Calculated properties

Crystal & Space group & Case & Theory & Result \\
\hline
Ti2Ru3Ni2Al3 & P4mm & - & WC & DOS near EF (about ±0.2 eV) 0.365 states/eV per atom \\
GaMn2Zn & P4/mmm & - & WC & DOS near EF (about ±0.2 eV) 0.533 states/eV per atom; mean carrier speed at the Fermi energy 3.836 10⁵ m/s; spin polarisation of the electronic states near the Fermi level -32.11 %; highest spin magnetic moment among all atomic sites 2.590 μB \\
Co2CrGe Heusler alloy & - & -4.5% biaxial strain in the (110) plane & LDA & DOS near EF (about ±0.2 eV) 0.949 states/eV per atom; mean carrier speed at the Fermi energy 1.576 10⁵ m/s; spin polarisation of the electronic states near the Fermi level 34.55 %; highest spin magnetic moment among all atomic sites 1.795 μB; MCA energy (positive for easy-axis anisotropy) 0.008 meV atom⁻¹; magnetocrystalline anisotropy energy density (positive for an easy axis) 0.116 MJ/m³ \\
C3MoTaTi & P3m1 & - & LDA & DOS near EF (about ±0.2 eV) 0.406 states/eV per atom \\
Co3Ge3NiSi & R3 & -0.8% biaxial strain in the (10-10) plane & r²SCAN & DOS near EF (about ±0.2 eV) 0.407 states/eV per atom; elastic strain energy 1.577 meV atom⁻¹; mean biaxial stress (tension positive) -2.755 GPa \\
ZrRuCoMg & F-43m & on the lattice of ZrRuCoAl & r²SCAN & DOS near EF (about ±0.2 eV) 0.698 states/eV per atom; mean carrier speed at the Fermi energy 4.185 10⁵ m/s; highest spin magnetic moment among all atomic sites 0.000 μB \\
Al3CuNiPt & Pmm2 & at 2.5 GPa & HSE06 & DOS near EF (about ±0.2 eV) 0.271 states/eV per atom \\
V2Zr & P6/mmm & - & AM05 & DOS near EF (about ±0.2 eV) 1.662 states/eV per atom \\